Calculations on an O atom (neighbours Ga at 1.80 Å (which has 4 O), Ga at 1.84 Å (3 O), In at 2.21 Å (6 O); 2.9 Å from the defect) at an O vacancy (charge +1; the missing O was bonded to 1 In, 1 Ga and 2 Zn; nearest metals Ga at 1.9 Å, Zn at 2.2 Å, Zn at 2.2 Å, In at 2.9 Å and Ga at 3.2 Å) in amorphous InGaZnO_x (In/Ga/Zn molar ratio 4/2/3) with LAK on r²SCAN geometries (remark: a learned potential made the glass; this form is never the stable one in HSE06) yield a spin-up minus spin-down s-electron count in the atomic PAW sphere of 0.004 electrons and a p-orbital spin population in the atom's PAW sphere of 0.044 electrons.